Calculated properties

When rhombohedral FeCo<sub>6</sub> (11-20) in R-3m, no. 166 (slab thickness = 4.9 Å) is calculated with MACE-MPA-0 (machine-learned potential), the specific surface energy is 2.43 J/m^2.